Calculated properties

r²SCAN+rVV10 run on Sr2RhCoSi2 [P-4m2] finished: density of states N(E) averaged over approximately E_F ± 0.4 eV = 0.500 states/eV per atom
rMS-RPBEl run on Co2NiTe4 [No. 141] finished: density of states N(E) averaged over approximately E_F ± 0.4 eV = 0.408 states/eV per atom